Computed values

crystal; case; theory; remark; Ga 2p binding energy relative to the average for gallium in the defect-free film [eV]
amorphous InGaZnO4 of low density (5.24 g/cm³); "Ga atom (neighbours O at 1.83, 1.83 and 1.87 Å; H at 1.62 Å; nearest metal Ga at 3.03 Å; 1.62 Å from the defect) at an O vacancy holding one H (charge -1; as H on metal; the missing O was bonded to 2 In and 1 Ga; nearest metals Ga at 1.8 Å, In at 2.2 Å, In at 2.5 Å, Ga at 3.2 Å and In at 3.5 Å)"; r2SCAN ΔSCF; "not checked against measurements; a learned potential made the glass; metals trap two of the electrons, and in HSE06 such forms are almost never as stable as charge +1; includes a lasting rearrangement of the glass; without the cell's charged background, about 0.2 eV higher per unit of positive charge"; 0.17